Computed values

Calculations on ordered Au$_2$Zn$_{0.5}$Hg$_{0.5}$GeS$_4$ [Pm] with GGA-PBEsol (remark: doubtful: the cell and its end members may not have kept one structure) yield an energy of mixing from Au2HgGeS4 and Au2ZnGeS4 in the Pmn21 structure of 3.445 meV/atom.